{"compound": "ordered Si₀.₈₇₅Ge₀.₁₂₅", "space_group": "P4̄3m", "method": "DFT-r2SCAN", "G_VRH [GPa]": 67.90, "Young's modulus (Voigt–Reuss–Hill average) [GPa]": 164.3, "C11 [GPa]": 163.7, "C12 [GPa]": 59.62, "C44 [GPa]": 81.13}
{"compound": "Al₂NP", "space_group": "P3m1", "method": "PBEsol+D3(BJ)", "G_VRH [GPa]": 53.77, "Young's modulus (Voigt–Reuss–Hill average) [GPa]": 139.9, "C11 [GPa]": 186.0, "C12 [GPa]": 81.77, "C13 [GPa]": 68.10, "C33 [GPa]": 249.9}
{"compound": "ordered Ge₀.₃Si₀.₇", "space_group": "Imm2", "method": "Tersoff (force field)", "G_VRH [GPa]": 54.71, "Young's modulus (Voigt–Reuss–Hill average) [GPa]": 136.7, "ν (Hill average)": 0.249, "Vickers hardness (empirical model) [GPa]": 8.262, "speed of sound (longitudinal, polycrystalline) [km/s]": 7.027, "polycrystalline shear wave velocity [km/s]": 4.063}
{"compound": "Mg2STe", "space_group": "P3m1", "method": "PET-OMAD-S (machine-learned potential)", "G_VRH [GPa]": 11.15, "Young's modulus (Voigt–Reuss–Hill average) [GPa]": 30.75, "C11 [GPa]": 61.51, "C12 [GPa]": 36.80, "C13 [GPa]": 31.44, "C33 [GPa]": 60.49}
{"compound": "Ge (germanium)", "method": "DFT (LDA)", "G_VRH [GPa]": 55.66, "Young's modulus (Voigt–Reuss–Hill average) [GPa]": 133.2, "ΔE relative to P43212 [meV atom⁻¹]": -137.9, "ν (Hill average)": 0.197, "Vickers hardness (empirical model) [GPa]": 8.404, "experiment": "shear modulus = 54.8 GPa, Young's modulus = 130 GPa, Poisson's ratio = 0.26 (296 K), microindentation hardness = 800 kgf/mm² (single crystal)"}
{"compound": "Na₃As (trisodium arsenide)", "space_group": "P6₃/mmc", "method": "DFT (LDA)", "G_VRH [GPa]": 16.21, "Young's modulus (Voigt–Reuss–Hill average) [GPa]": 40.45, "C11 [GPa]": 53.90, "C12 [GPa]": 20.89, "C13 [GPa]": 6.46}
{"compound": "Ce₂RuAlO₆", "space_group": "P4/mmm", "method": "MACE-MPA-0 (machine-learned potential)", "G_VRH [GPa]": 65.65, "Young's modulus (Voigt–Reuss–Hill average) [GPa]": 177.3, "C11 [GPa]": 272.6, "C12 [GPa]": 185.0, "C13 [GPa]": 129.6, "C33 [GPa]": 339.7}
{"compound": "Be₃CaO₄", "space_group": "I4̄2m", "method": "DFT-PBE", "G_VRH [GPa]": 56.60, "Young's modulus (Voigt–Reuss–Hill average) [GPa]": 150.3, "C11 [GPa]": 267.6, "C12 [GPa]": 118.4, "C13 [GPa]": 131.0}